Calculations on the barium manganese antimonide BaMn2Sb2 [P-3m1] with r2SCAN, averaged at 300 K yield an average hole effective mass of 0.44 m0.